DFT results

| crystal | symmetry | case | method | distance from As to its farthest first-shell neighbor [Å] | ΔV/V [%] |
|---|---|---|---|---|---|
| AsNS₂F₆ | No. 12 | at 2 GPa | HSE06+D3 | 1.741 | -10.26 |